DFT results

compound	case	theory	remark	result
a-HfO₂ (6.7 OH/nm²)	recoil ejection of H from the surface, outermost H coordinated to 1 O of the surface, kicked straight out along the normal, lateral cell area 1.19 nm², 0 K	r²SCAN molecular dynamics	not checked against measurements; a weaker kick sends it skimming sideways, and might free it in the end; a learned potential made the glass	recoil energy at the ejection threshold 6.02 eV; ratio of the recoil energy threshold to the removal energy with atoms held fixed 1.18
α-cristobalite SiO2(101) with 4.9 F per nm², then modified (O replaced by 2 F: 0.6 per nm²)	recoil ejection of SiF2 from the surface, entire SiF₂ fragment knocked perpendicularly away from the surface, initially held by 2 Si–O bonds with its Si atom 1.00 Å lower than the highest atom, lateral cell area 1.63 nm², 0 K	r²SCAN molecular dynamics	not checked against measurements; the threshold for a recoil of one of its atoms alone could be quite different	threshold recoil energy for ejection of Si as SiF₂O 17.2 eV
rearranged form of amorphous Al2O3 with F, then modified (O replaced by 2 F: 0.9 per nm²)	recoil ejection of AlF2 from the surface, entire AlF₂ fragment knocked perpendicularly away from the surface, initially held by 2 Al–O bonds with its Al atom 1.32 Å lower than the highest atom, lateral cell area 1.11 nm², 0 K	r²SCAN molecular dynamics	not checked against measurements; a learned potential made the glass; the threshold for a recoil of one of its atoms alone could be quite different	recoil energy at the ejection threshold 15.2 eV; ratio of the recoil energy threshold to the removal energy with atoms held fixed 1.97
surface obtained by adding 1.2 H atoms per nm² to bare Al(111)	recoil ejection of AlH from the surface, kick along the outward normal to the group AlH as a whole, which has 9 Al-Al and 2 H-Al bonds to the surface and whose Al lies 0.86 Å below the highest atom, 0.83 nm² cell at 0 K	r²SCAN molecular dynamics	this method missed its lab check on differences between elements' cohesive energies	threshold recoil energy (at which the Al leaves as Al) 4.51 eV
OH-terminated a-InGaZnO₄, reconstructed, with 5.2 Cl/nm² substituted for OH	recoil ejection of GaCl from the surface, kick along the outward normal to the group GaCl as a whole with ligands that it shared with its neighbours, which has 3 Ga-O and 1 Cl-In bonds to the surface and whose Ga lies 3.27 Å below the highest atom, 1.16 nm² cell at 0 K	r²SCAN molecular dynamics	not checked against measurements; a learned potential made the glass; the threshold for a recoil of one of its atoms alone could be quite different	recoil energy at the ejection threshold 15.1 eV; ratio of the recoil energy threshold to the removal energy with atoms held fixed 1.75
Si(100)-(2×1), with one Cl on each dimer atom	recoil ejection of Si from the surface, kick along the outward normal to the Si atom, which has 4 Si-Si bonds to the surface and lies 3.15 Å below the highest atom, 1.18 nm² cell at 0 K	r²SCAN molecular dynamics	this method missed its lab check on differences between elements' cohesive energies; it passes close to another atom	recoil energy at the ejection threshold 13.1 eV; ratio of the recoil energy threshold to the removal energy with atoms held fixed 1.47
surface obtained by adding 4.8 F atoms per nm² to bare Mo(110)	recoil ejection of F from the surface, fluorine at the very top of the slab, attached through 3 F–Mo bonds, recoiling perpendicularly outward, 0 K, 0.84 nm² cell	r²SCAN molecular dynamics	this method missed its lab check on differences between elements' cohesive energies; the fragment may still share charge with the slab where its flight was stopped	recoil energy at the ejection threshold 5.45 eV; ratio of the recoil energy threshold to the removal energy with atoms held fixed 1.03
reconstructed NH₂- and NH-terminated amorphous Si₃N₄ surface with 3.4 HCl/nm² added	recoil ejection of Cl from the surface, kick along the outward normal to the Cl atom, which has no covalent bonds to the surface and lies 1.36 Å below the highest atom, 1.16 nm² cell at 0 K	r²SCAN molecular dynamics	not checked against measurements; it's an ion on the surface but leaves neutral, so this includes moving an electron; a learned potential made the glass	recoil energy at the ejection threshold 5.44 eV; ratio of the recoil energy threshold to the removal energy with atoms held fixed 1.03
surface obtained by adding 5.6 Cl atoms per nm² to bare Cu(110)	recoil ejection of Cl from the surface, chlorine at the very top of the slab, attached through 2 Cl–Cu bonds, recoiling perpendicularly outward, 0 K, 0.72 nm² cell	r²SCAN molecular dynamics	this method missed its lab check on differences between elements' cohesive energies	recoil energy at the ejection threshold 3.91 eV; ratio of the recoil energy threshold to the removal energy with atoms held fixed 1.07
TiN(100) partially O-substituted on the N sublattice at 2.8 per nm², initially bare	recoil ejection of TiO2 from the surface, collective kick of the TiO₂ unit (shared ligands in) along the surface normal, outward, 3 Ti–N and 8 O–Ti bonds to the surface, Ti at −0.22 Å relative to the highest atom, 0.71 nm² cell, 0 K	r²SCAN molecular dynamics	not checked against measurements; the threshold for a recoil of one of its atoms alone could be quite different	recoil energy at the ejection threshold 15.9 eV; ratio of the recoil energy threshold to the removal energy with atoms held fixed 0.97
bare CoSi2(111), ending in a Si-Co-Si trilayer	recoil ejection of Si from the surface, kick along the outward normal to the Si atom, which has 3 Si-Si and 3 Si-Co bonds to the surface and is outermost, 1.10 nm² cell at 0 K	r²SCAN molecular dynamics	not checked against measurements	recoil energy at the ejection threshold 6.80 eV; ratio of the recoil energy threshold to the removal energy with atoms held fixed 1.10